Computed values

RPBE//r2SCAN+rVV10 gives the reaction Ti* + iPrOH(g) → Ti(OiPr)* + H* (on O) at a top Ti atom (originally bonded to 5 O) on bare rutile TiO2(110) (1.15 nm² cell) (remark: not checked against measurements; sensitive to the slab's thickness) a reaction energy of ligand uptake of -0.57 eV.